First-principles data

Task: estimate the HSE06 hybrid DFT result for Rb₃Hg₂Cl₇ (rubidium mercury chloride) [I4/mmm].
Answer: computed band gap 1.6 eV

Q: What does r2SCAN meta-GGA give for NiCuZn intermetallic [C2/c]?
A: The states at the Fermi level per eV per atom of its element (Ni 3d) is 0.57, the states at the Fermi level per eV per atom of its element (Cu 3d) is 0.11 and the states at the Fermi level per eV per atom of its element (Zn 3d) is 0.011.